First-principles data

ωB97M-V/SMD//B3LYP-D4 predicts that the intermediate in the aqueous cleavage of the In-N bond of In(OH)F(H2O)-NHIn(OH)2(H2O) (a cluster model of InN) by HF with H3O⁺ (3 further explicit waters, etchant at 1 mol/L, its parts already together, a path on which the metal first binds the new group; at this point: with the bond whole and a new group other than water on the metal) has an In-N Wiberg bond order (bond to the leaving group) of 0.45, an intrinsic atomic orbital partial charge on the central indium atom of 1.62 e and a q$_{IAO}$(leaving N) of -1.00 e.

ωB97M-V/SMD//B3LYP-D4 predicts that the second transition state for In–N bond cleavage in InCl$_{2}$(H$_{2}$O)-NH$_{2}$ (InN cluster model) by H$_{3}$PO$_{4}$ in aqueous solution (3 further explicit waters, etchant at 1 mol/L, a path on which the metal first binds the new group; at this point: In-N breaks) has an In-N Wiberg bond order (bond to the leaving group) of 0.09, an intrinsic atomic orbital partial charge on the central indium atom of 1.32 e and a q$_{IAO}$(leaving N) of -0.84 e.

ωB97M-V/SMD//B3LYP-D4 gives the In(OH)F(H$_{2}$O)-NHIn(OH)$_{2}$(H$_{2}$O) cluster model of InN at the second transition state of In–N cleavage by F⁻(aq) (3 further explicit waters, etchant at 1 mol/L, a path on which the metal first binds the new group; at this point: In-N breaks) an In-N Wiberg bond order (bond to the leaving group) of 0.11, an intrinsic atomic orbital partial charge on the central indium atom of 1.61 e and a q$_{IAO}$(leaving N) of -1.04 e.

ωB97M-V/SMD//B3LYP-D4 predicts that the first transition state in the aqueous cleavage of the In-N bond of [In(OH)3-NH2]⁻ (a cluster model of InN in an alkali) by HCl (3 further explicit waters, etchant at 1 mol/L, its parts already together, a path on which the metal first binds the new group; at this point: In-Cl forms) has an In-N Wiberg bond order (bond to the leaving group) of 0.39, an intrinsic atomic orbital partial charge on the central indium atom of 1.54 e, a q$_{IAO}$(leaving N) of -0.81 e and a Wiberg bond index (WBI) for the incipient In–Cl bond of 0.19.

ωB97M-V/SMD//B3LYP-D4 gives the intermediate of the In(OH)$_{2}$(H$_{2}$O)-NH$_{2}$ + H$_{3}$PO$_{4}$ reaction (InN cluster model, In–N cleavage, in water) (3 further explicit waters, etchant at 1 mol/L, a path on which the metal first binds the new group; at this point: with the bond whole and a new group other than water on the metal) an In-N Wiberg bond order (bond to the leaving group) of 0.35, an intrinsic atomic orbital partial charge on the central indium atom of 1.57 e and a q$_{IAO}$(leaving N) of -0.81 e.

ωB97M-V/SMD//B3LYP-D4 gives the intermediate of the In(OH)$_{2}$(H$_{2}$O)-NH$_{2}$ + HBr reaction (InN cluster model, In–N cleavage, in water) (3 further explicit waters, etchant at 1 mol/L, its parts already together, a path on which the metal first binds the new group; at this point: with the bond whole and a new group other than water on the metal) an In-N Wiberg bond order (bond to the leaving group) of 0.37, an intrinsic atomic orbital partial charge on the central indium atom of 1.43 e, a q$_{IAO}$(leaving N) of -0.81 e and an In-Br WBO (newly formed bond) of 0.66.

ωB97M-V/SMD//B3LYP-D4 predicts that the transition state in the aqueous cleavage of the In-N bond of InCl2(H2O)-NH2 (a cluster model of InN) by acid hydrolysis with H3O⁺ (3 further explicit waters, etchant at 1 mol/L, hydrolysis; at this point: In-N breaks and H transfer) has an In-N Wiberg bond order (bond to the leaving group) of 0.09, an intrinsic atomic orbital partial charge on the central indium atom of 1.35 e and a q$_{IAO}$(leaving N) of -0.83 e.

ωB97M-V/SMD//B3LYP-D4 gives the intermediate in the aqueous cleavage of the In-N bond of In(OH)2(H2O)-NHIn(OH)2(H2O) (a cluster model of InN) by H2O2 (keeping its O-O bond) (3 further explicit waters, etchant at 1 mol/L, a path on which the metal first binds the new group; at this point: with the bond whole and a new group other than water on the metal) an In-N Wiberg bond order (bond to the leaving group) of 0.47, an intrinsic atomic orbital partial charge on the central indium atom of 1.56 e and a q$_{IAO}$(leaving N) of -1.01 e.